SnPb3S4 (Pmn21), neutral V_Pb defect (site 1 of 2), 32 atoms per supercell, pure elements as reference
functional: SevenNet-l3i5 (machine-learned potential)
formation energy: 1.2 eV

In7Pd2Ca (I4/mmm), neutral V_Pd defect, 30 atoms per supercell, pure elements as reference
functional: r2SCAN meta-GGA
formation energy: 1.8 eV

Sn4Ir4Sr3 (I-42m), neutral H_i defect, 33 atoms per supercell, pure elements as reference
functional: PET-OMat-S (machine-learned potential)
formation energy: 0.0 eV

SnY8Sb3Te4 (R-3m), neutral V_Sb defect, 32 atoms per supercell, pure elements as reference
functional: HSE06 hybrid DFT
remark: doubtful: it includes the strain energy of another functional's geometry
formation energy: 4.0 eV

Nb3Mn5Co3Al (P3m1), neutral Nb vacancy (next to 3 Al, 6 Co, 6 Mn and 1 Nb), 36-atom cell, from the pure elements
functional: r2SCAN meta-GGA
remark: doubtful: the cells may be in different spin or electronic states, so their differences needn't come from the stated change
formation energy: -0.1 eV

Mo2W3Nb3 (Immm), neutral N_i defect, 32 atoms per supercell, pure elements as reference
functional: DFT (PBEsol)
formation energy: -0.4 eV

In3Sc2Y2N7 (R3m), neutral Sc_Y defect (site 1 of 2), 42 atoms per supercell, pure elements as reference
functional: MS-PBEl
remark: doubtful: it includes the strain energy of another functional's geometry
formation energy: -0.4 eV

Sr3Rh2Zn (R-3c), neutral Sr interstitial, 24-atom cell, from the pure elements
functional: r²SCAN+SOC
remark: doubtful: it includes the strain energy of another functional's geometry
formation energy: 1.6 eV

Cu4IrHf (F-43m), neutral V_Cu defect, 24 atoms per supercell, pure elements as reference
functional: PET-OMat-S (machine-learned potential)
formation energy: 1.1 eV

TlCuSe (P4/nmm), neutral Se vacancy, 24-atom cell, from the pure elements
functional: PET-MAD-S 1.6 (machine-learned potential)
remark: doubtful: it includes the strain energy of another functional's geometry
formation energy: 1.9 eV

BiSbSeTe2, neutral Sb vacancy (site 3 of 3) in a sheet, 30-atom cell, from the pure elements
functional: PET-MAD-S 1.6 (machine-learned potential)
remark: doubtful: the cell, or its vacuum, may be too small for this result
formation energy: 1.4 eV

AlTi (P3m1), neutral V_Al defect (site 2 of 5), supercell size: 40 atoms, chemical potential limit: Al-rich
functional: MS-B86bl
remark: doubtful: it includes the strain energy of another functional's geometry
formation energy: 1.1 eV

Ba3RuCu2O9 (P-3m1), neutral H interstitial, 30-atom cell, from the pure elements
functional: r²SCAN+D3(BJ)-ATM
remark: doubtful: it includes the strain energy of another functional's geometry
formation energy: -1.4 eV

ordered Sn0.1875Ge0.6875Si0.125 (P3m1), neutral V_Sn defect (site 2 of 3), 48 atoms per supercell, pure elements as reference
functional: MS-PBEl
remark: doubtful: it includes the strain energy of another functional's geometry
formation energy: 1.7 eV

As2Te5 (C2/m), neutral Te_i defect, supercell size: 35 atoms, chemical potential limit: Te-rich
functional: MACE-MPA-0 (machine-learned potential)
remark: doubtful: it includes the strain energy of another functional's geometry
formation energy: 0.8 eV

AuLaSTe (Pbcm), neutral Te_i defect, 32 atoms per supercell, pure elements as reference
functional: PET-OMat-S (machine-learned potential)
formation energy: 2.3 eV

Hg3SSeTe (Imm2), neutral V_Hg defect (next to 2 S and 2 Se), 30 atoms per supercell, pure elements as reference
functional: r²SCAN+D4
remark: doubtful
formation energy: 2.0 eV

Rh4Sc5La (P4/mmm), neutral Sc_Rh defect (site 2 of 2), 40 atoms per supercell, pure elements as reference
functional: DFT (PBEsol)
formation energy: 3.0 eV

Cs5H4Br (C2/m), neutral V_H defect (site 2 of 2), 30 atoms per supercell, pure elements as reference
functional: DFT (PBEsol)
formation energy: 0.8 eV

Zr3S (P1), neutral V_Zr defect (13-fold site), supercell size: 32 atoms, chemical potential limit: S-rich
functional: MACE-MPA-0 (machine-learned potential)
formation energy: 0.5 eV

U3As4 (I-43d), neutral C interstitial, 28-atom cell, As-rich
functional: HSE06 hybrid DFT
remark: doubtful: it includes the strain energy of another functional's geometry
formation energy: 1.0 eV

ordered Sn0.6Ge0.3Si0.1 (Cm), neutral V_Sn defect (site 2 of 6), 30 atoms per supercell, pure elements as reference
functional: DFT (PBEsol)
formation energy: 1.1 eV

Mg3GaAlN4 (Cc), neutral Mg vacancy (site 3 of 3), 36-atom cell, from the pure elements
functional: r2SCAN meta-GGA
formation energy: 4.1 eV

Hg7SeTe6 (Cm), neutral V_Hg defect (site 3 of 7), 42 atoms per supercell, pure elements as reference
functional: vdW-DF3-opt2
remark: doubtful: it includes the strain energy of another functional's geometry
formation energy: 1.1 eV

Hf3Zr3TiN8 (R-3m), neutral Ti-on-Hf antisite, 30-atom cell, from the pure elements
functional: DFT (PBEsol)
formation energy: 0.5 eV

VScO4 (P2/c), neutral Vac_V defect, 48 atoms per supercell, pure elements as reference
functional: DFT (PBEsol)
formation energy: 15.5 eV

ordered InP0.125As0.375Sb0.5 (Pm), neutral V_In defect (site 5 of 8), 32 atoms per supercell, pure elements as reference
functional: r²SCAN+SOC
remark: doubtful: it includes the strain energy of another functional's geometry
formation energy: 3.0 eV

SnGeSi4 (P-3m1), neutral Si_Sn defect, 36 atoms per supercell, pure elements as reference
functional: optB86b-vdW
remark: doubtful: it includes the strain energy of another functional's geometry
formation energy: -0.6 eV

Hg5Cd2Te7 (I-4m2), neutral V_Hg defect (site 3 of 3), 28 atoms per supercell, pure elements as reference
functional: r²SCAN+D4
remark: doubtful: it includes the strain energy of another functional's geometry
formation energy: 1.9 eV

CoAl3 (P-1), neutral Al vacancy (site 5 of 7), 32-atom cell, Co-rich
functional: HSE06 hybrid DFT
remark: doubtful: it includes the strain energy of another functional's geometry
formation energy: 1.2 eV

AlGaScN3 (P63mc), neutral V_Al defect, 36 atoms per supercell, pure elements as reference
functional: r²SCAN+D3(BJ)
formation energy: 8.0 eV

Ga3Pt12Mg (P4/mmm), neutral Pt_Ga defect (site 2 of 2), 32 atoms per supercell, pure elements as reference
functional: r²SCAN+SOC
remark: doubtful: it includes the strain energy of another functional's geometry
formation energy: 2.0 eV